DFT results

* Ti₅C₂N₃ in I4/mmm, substitutional Hf impurity at the Ti site (Hf_Ti) (next to 2 C and 4 N), dopant: Hf, 10%: PBEsol density of states within about 0.4 eV of the Fermi level 0.325 states/eV per atom
* MnV₃Ta₂ in R3̄m, neutral antisite Mn on the Ta sublattice (Mn_Ta), 24 atoms per supercell: PBEsol density of states within about 0.4 eV of the Fermi level 0.739 states/eV per atom, spin polarisation near the Fermi level 16.81 %, net spin moment of the cell 1.992 μB, largest spin moment on one atom 2.484 μB
* CoFe₄ in R3̄m, substitutional Mn impurity at the Co site (Mn_Co), dopant: Mn, 25%: PBE (remark: doubtful) density of states within about 0.4 eV of the Fermi level 0.832 states/eV per atom
* L12 Au₃Pt: PW91 density of states within about 0.4 eV of the Fermi level 0.444 states/eV per atom, energy of mixing from Pt and Au in the Fm-3m structure 46.78 meV/atom
* Sn₄Pt in C2/c, neutral Sn vacancy defect (Vac_Sn), 30 atoms per supercell: r2SCAN density of states within about 0.4 eV of the Fermi level 0.360 states/eV per atom
* Al4B2O in Cm: r2SCAN density of states within about 0.4 eV of the Fermi level 0.061 states/eV per atom, energy of mixing from B6O and Al6O in the R-3m structure 208.1 meV/atom
* VTiS₄ in P3̄m1, (0001) biaxial strain, ε∥ = -2.4%: LDA density of states within about 0.4 eV of the Fermi level 0.470 states/eV per atom
* Bi₂Se in P3̄m1, substitutional P impurity at the Se site (P_Se) (6-fold site), 1 out of 12: PBEsol density of states within about 0.4 eV of the Fermi level 0.565 states/eV per atom